DFT results

Q: What does MACE-MPA-0 (machine-learned potential) give for SrIrZnCd in Cm?
A: The maximum zone-centre vibrational frequency of the computational cell is 186.9 1/cm and the energy of mixing ΔE_mix (reference states: SrIrZn2 and SrIrCd2, both in space group R3m) is 47.51 meV/atom.

Q: What does AM05 give for PtPdNi4 in F-43m?
A: The net magnetic moment μ is 0.5 Bohr magnetons per atom.

Task: estimate the PBEsol+D3(BJ) result for bromellite (beryllium monoxide).
Answer: theoretical energy band gap 7.6 eV
Experimentally, it has a band gap of 10.5 eV.

Q: What does PET-OMat-S (machine-learned potential) give for Ga5AlAs6 in C222?
A: The softest optical mode frequency at q = 0 (negative if unstable) is 71.18 1/cm, the Tr(κL)/3 at 300 K is 22.88 W/(m·K) and the orientation-averaged phonon thermal conductivity at 300 K for isotopically pure material is 23.19 W/(m·K).